Computed values

CdGeN2 (I-42d), at 300 K / r2SCAN / lattice thermal conductivity κ_L 27 W/m·K / κ_lat without phonon-isotope scattering 28 W/m·K / lattice thermal conductivity including grain-boundary scattering (100 nm grains) 8.5 W/m·K / thermal diffusivity α (lattice only) 12 mm²/s / isochoric volumetric heat capacity 2.34 MJ/(m³ K) / heat-capacity-weighted anharmonic linewidth (% of frequency) 0.71
Ca4AsNSe (I4mm), at 300 K / r2SCAN / lattice thermal conductivity along the a axis 2.4 W/m·K / lattice thermal conductivity along the b axis 2.4 W/m·K / κ_ph ∥ c 1.8 W/m·K
ZnMnAl4Se8 (C2), at 600 K / r2SCAN / lattice thermal conductivity κ_L 3.2 W/m·K / κ_lat without phonon-isotope scattering 3.3 W/m·K / lattice thermal conductivity including grain-boundary scattering (100 nm grains) 2.1 W/m·K / thermal diffusivity α (lattice only) 2.0 mm²/s / isochoric volumetric heat capacity 1.64 MJ/(m³ K) / heat-capacity-weighted anharmonic linewidth (% of frequency) 1.9
CuPt-ordered InAs0.5P0.5 (R3m), at 300 K / r2SCAN+rVV10 / lattice thermal conductivity along the a axis 32 W/m·K / lattice thermal conductivity along the b axis 32 W/m·K / κ_ph ∥ c 31 W/m·K
InNbO4 (Pnc2), at 300 K / r2SCAN / lattice thermal conductivity along the a axis 10 W/m·K / lattice thermal conductivity along the b axis 9.2 W/m·K / κ_ph ∥ c 6.6 W/m·K
CuRhGeS4 (Imma), at 300 K / r2SCAN / lattice thermal conductivity along the a axis 11 W/m·K / lattice thermal conductivity along the b axis 12 W/m·K / κ_ph ∥ c 12 W/m·K
wolframite-type ScTaO4, at 300 K / r2SCAN / lattice thermal conductivity along the a axis 9.7 W/m·K / lattice thermal conductivity along the b axis 6.8 W/m·K / κ_ph ∥ c 12 W/m·K
ZnIn4P4S (R3m), at 600 K / r2SCAN+rVV10 / lattice thermal conductivity κ_L 5.1 W/m·K / κ_lat without phonon-isotope scattering 5.1 W/m·K / lattice thermal conductivity including grain-boundary scattering (100 nm grains) 2.9 W/m·K / thermal diffusivity α (lattice only) 3.1 mm²/s / isochoric volumetric heat capacity 1.65 MJ/(m³ K) / heat-capacity-weighted anharmonic linewidth (% of frequency) 3.5